Simulation summary

Ta3In (P4/mmm), (110) surface, 9.6 Å film by DFT (r2SCAN) → surface energy 2.1 J/m2
ZnSnO3 (zinc metastannate) (Pnc2) by MACE-MPA-0+D3(BJ) (machine-learned potential) → formation energy -1.7 eV/atom
PtCo (P4/nmm) by PBEsol+DMFT → largest lasting moment of a d shell in the paramagnet 1.267 μB, largest instantaneous moment of a d shell 1.772 μB, mass enhancement of the quasiparticles 3.111
LaNi3Zn2, (110) film, about 12 Å thick (on the ordered crystal's own axes) by DFT (r2SCAN) → work function 3.6 eV
Ga3MnLa3Ge2 (P-62m) by PBEsol+DMFT (remark: not the ground state) → largest lasting moment of a d shell in the paramagnet 2.929 μB, largest instantaneous moment of a d shell 3.230 μB
Sc2Ge2Se5 (Cm), neutral point defect Va(Sc) (site 1 of 2), 36-atom cell by DFT (r2SCAN) → mean outward shift of the defect site's first shell of neighbours 0.100 Å, largest shift of a host atom 0.362 Å
Ni3Cs2S4(110) (Fmmm), 5.0 Å film by hybrid DFT (HSE06) (remark: doubtful: the cells may differ in a second way, such as a distortion that only some of them made, so their differences needn't come from the stated change) → ionization energy 3.4 eV
InCu2S3 (Cm) by hybrid DFT (HSE06) → computed band gap 0.0 eV